DFT results

According to BLYP, the (010) surface of Na2CdCl4 (space group Pbam) (17.7 Å film) has an electron affinity (EA) of 3.7 eV.